Simulation summary

Calculations on GaTi2SiN5 (space group No. 13) with DFT-r2SCAN yield a magnetic moment of 0.00 μB/atom.
Calculations on PtV2Te3 (space group No. 8) with r²SCAN+rVV10 yield a volume of 22.6 Å³/atom.
With r²SCAN+U, we obtain for CuTi2(PO4)3 (space group No. 9) a calculated least direct gap of 1.08 eV.
Calculations on HfNb4N3 (space group No. 139) with DFT-PBEsol yield a volume of 12.7 Å³/atom.
Calculations on ordered Sr2Hf0.5Ti0.5O4 (space group No. 127) with DFT-r2SCAN yield a calculated band gap of 2.45 eV.
With DFT-r2SCAN, we obtain for ZnAl2S4 (space group Cmc21) a bulk modulus of 20 GPa.
Calculations on the (20-1) surface of BaIn2BiSb (space group P2/m) with r²SCAN+rVV10 yield a surface energy of 0.58 J/m2.
Calculations on CrVF5 (space group No. 15) (element: V) with r²SCAN+U+V (U and V by linear response) yield a largest moment of an atom by r2SCAN+U+V of 3.12 μB.
Calculations on Ba2GaF7 (space group C2/c) (no spin) with r²SCAN+U yield a calculated band gap of 7.38 eV.
With r²SCAN+U, we obtain for SrZnNiO3 (space group No. 59) a formation energy of -1.95 eV/atom.
With PBEsol+DMFT at 600 K, we obtain for MnTiN (space group P4/nmm) (double counting: following, bands: pbesol, kelvin: 600) a magnetic ions' share of the states at the poorer edge of the gap by DMFT, taken as 0 if there is no gap or a wide band sets it of 0.00 %.
With DFT-r2SCAN, we obtain for SrY3HfN5 (space group No. 71) a density of 6.90 g/cm³, an energy above competing phases of 22 meV/atom and a cohesive energy of 6.25 eV/atom.